Computed values

r²SCAN0 run on clinobarylite (BaBe2Si2O7) finished: calculated least direct gap = 9.34 eV, density = 4.07 g/cm³, energy above competing phases = -40 meV/atom [expt.: BaBe2Si2O7 (barylite): density = 4 g/cm³]
hybrid DFT (HSE06) run on monoclinic RbTlSiS3 in C2/m, monoclinic finished: calculated least direct gap = 3.74 eV, calculated band gap with spin-orbit coupling = 3.29 eV, density = 3.82 g/cm³, energy above competing phases = -11 meV/atom